{"compound": "InPN2", "space_group": "P3m1", "system": "freestanding sheet, 1 ML", "method": "DFT-LDA", "DOS within ~0.2 eV of EF [states/eV per atom]": 0.225}
{"compound": "ordered ThSi0.5Ge0.5O4", "space_group": "I-4m2", "method": "MACE-MPA-0 (machine-learned potential)", "speed of sound (shear waves, polycrystal) [km/s]": 2.932, "Debye characteristic temperature from elastic data [K]": 404.1}
{"compound": "ordered Ge0.75Si0.25", "space_group": "R3m", "system": "(11-20)-oriented surface, 6.0 Å thick hydrogen-passivated film", "method": "DFT (PBE)", "EA [eV]": 2.97}
{"compound": "ZnLa2P2Te", "space_group": "P-6m2", "system": "(11-20)-oriented surface, 4.6 Å thick film", "method": "DFT (PBE)", "calculated minimum vertical band gap [eV]": 1.346}
{"compound": "indium metal", "space_group": "Im-3m", "system": "(001)-oriented surface, 5.7 Å thick film", "method": "r2SCAN meta-GGA", "remark": "doubtful", "DOS within ~0.2 eV of EF [states/eV per atom]": 0.562}
{"compound": "ordered Hf0.25Ti0.75O2", "space_group": "Cm", "system": "Sb_Ti (site 3 of 3), x_Sb = 16.7%", "method": "DFT (PBE)", "total spin moment ms of the cell [μ_B]": 0.951, "maximum local spin moment [μ_B]": 0.267}
{"compound": "ordered Ga0.25In0.75As", "space_group": "R3m", "method": "r2SCAN meta-GGA", "remark": "doubtful: it includes the strain energy of another functional's geometry", "ΔHf [eV atom⁻¹]": -0.38}
{"compound": "Al2B2PN3", "space_group": "P-6m2", "method": "r2SCAN meta-GGA", "remark": "doubtful: it includes the strain energy of another functional's geometry", "energy relative to the composition-weighted average of AlBN2 and AlBP2 in their P-6m2 forms [meV/atom]": 1243}
{"compound": "magnesium aluminium oxide", "space_group": "Imma", "system": "Zn_Al (6-fold site), on 1 of 8 sublattice sites", "method": "DFT (PBE)", "cell length a [Å]": 5.759, "cell parameter along the b axis [Å]": 5.819, "lattice parameter c [Å]": 8.147, "mean dopant–neighbour distance over the 6 closest atoms [Å]": 2.076, "per-atom volume change ΔV/V0 [%]": 1.922}
{"compound": "SnGe2O6", "space_group": "C2/c", "system": "(001) surface, 5.3 Å film", "method": "HSE06@PBE", "ionization energy [eV]": 8.21}
{"compound": "GaSbSe2Te", "space_group": "R3m", "system": "freestanding sheet, 1 ML", "method": "PBE+D3(BJ)", "ΔHf [eV atom⁻¹]": -0.18}
{"compound": "In3Al2GaN6", "space_group": "P31m", "method": "PET-OMat-S (machine-learned potential)", "Hill shear modulus [GPa]": 78.22, "Young's modulus E in the Hill approximation [GPa]": 198.6, "frequency of the highest optical mode at Γ in the computed cell [1/cm]": 684.3, "energy relative to the composition-weighted average of InGaN2 and InAlN2 in their P3m1 forms [meV/atom]": -1.463, "isotropic Poisson ratio (VRH)": 0.270, "empirically estimated Vickers hardness [GPa]": 11.81}
{"compound": "InAlAsSb", "space_group": "P3m1", "system": "neutral In vacancy, 36-atom cell", "method": "DFT (PBEsol)", "average outward movement of the atoms coordinating the defect site [Å]": -0.347, "max. displacement of host atoms [Å]": 0.383}
{"compound": "ordered Si0.5Ge0.5", "space_group": "R-3m", "system": "V_Ge[0], 64-atom simulation cell", "method": "DFT (PBEsol)", "average outward movement of the atoms coordinating the defect site [Å]": -0.380, "max. displacement of host atoms [Å]": 0.461}
{"compound": "rutile germanium(IV) oxide", "space_group": "P4_2/mnm", "system": "N_O, on 1 of 16 sublattice sites", "method": "DFT (PBE)", "total spin moment ms of the cell [μ_B]": 1}
{"compound": "HfMoP2", "space_group": "Imm2", "system": "(010)-oriented surface, 8.6 Å thick film", "method": "DFT (PBE)", "E_vac − EF [eV]": 4.50}